{"formula": "beta-silicon nitride", "sg": "P63/m", "case": "O_{i}, charge +1, spin 1/2, about C1 symmetry, nucleus: Si with 1 O at 1.66 Å and 3 N at 1.68 to 1.70 Å, 2.73 Å from the atom with the most spin", "xc": "HSE06 hybrid DFT", "remark": "the isotropic part lacks core polarization", "²⁹Si principal hyperfine coupling constant (smallest in magnitude) [MHz]": -28.9, "²⁹Si principal hyperfine coupling constant (intermediate in magnitude) [MHz]": -29.5, "largest-magnitude principal component of A(²⁹Si) [MHz]": -42.1}
{"formula": "diamond cubic Si", "sg": "Fd-3m", "case": "interstitial Os, charge +1, spin 1/2, about D2d symmetry, nucleus: Si with 4 Si at 2.33 to 2.36 Å, 4.79 Å from the atom with the most spin, mean of 4 alike", "xc": "HSE06 hybrid DFT", "remark": "sensitive to the k-mesh; the isotropic part lacks core polarization", "²⁹Si principal hyperfine coupling constant (smallest in magnitude) [MHz]": 4.69, "²⁹Si principal hyperfine coupling constant (intermediate in magnitude) [MHz]": 4.76, "largest-magnitude principal component of A(²⁹Si) [MHz]": 5.80}
{"formula": "α-quartz silica", "sg": "P3221", "case": "Al_{Si}, charge 0, spin 1/2, about C1 symmetry, nucleus: Si with 4 O at 1.60 to 1.62 Å, 3.99 Å from the atom with the most spin", "xc": "HSE06 hybrid DFT", "remark": "HSE06, which gave the structure, may spread the hole too far; the isotropic part lacks core polarization", "²⁹Si principal hyperfine coupling constant (smallest in magnitude) [MHz]": 5.66, "²⁹Si principal hyperfine coupling constant (intermediate in magnitude) [MHz]": 7.47, "largest-magnitude principal component of A(²⁹Si) [MHz]": 7.73}
{"formula": "4H-silicon carbide", "sg": "P63mc", "case": "F_{C}–B_{C} center, 4H polytype, charge +1, spin 1/2, on the quasi-cubic site of C and the quasi-cubic site of C, about C1 symmetry, nucleus: Si with 3 C at 1.84 to 1.86 Å, with the most spin", "xc": "HSE06 hybrid DFT", "remark": "this charge is never the stable one; the isotropic part lacks core polarization", "²⁹Si principal hyperfine coupling constant (smallest in magnitude) [MHz]": -123, "²⁹Si principal hyperfine coupling constant (intermediate in magnitude) [MHz]": -124, "largest-magnitude principal component of A(²⁹Si) [MHz]": -257}
{"formula": "zinc-blende Si0.5Ge0.5", "case": "V_{Si}–B_{Ge} center, an ordered alloy, charge -1, spin 1, about C3v symmetry, nucleus: Si with 4 Ge at 2.40 to 2.41 Å, 6.17 Å from the atom with the most spin, mean of 3 alike", "xc": "HSE06 hybrid DFT", "remark": "the ground state is unsure; the isotropic part lacks core polarization", "²⁹Si principal hyperfine coupling constant (smallest in magnitude) [MHz]": -4.04, "²⁹Si principal hyperfine coupling constant (intermediate in magnitude) [MHz]": -4.25, "largest-magnitude principal component of A(²⁹Si) [MHz]": -6.23}